{"compound": "Cu1 Ta1(11-20)", "space_group": "R-3m", "system": "5.6 Å film", "method": "GGA-PBE", "calculated band gap [eV]": 0.00}
{"compound": "Hf3 S3 Sb2(10-10)", "space_group": "P-62m", "system": "12.5 Å film", "method": "GGA-PBEsol", "work function [eV]": 4.41}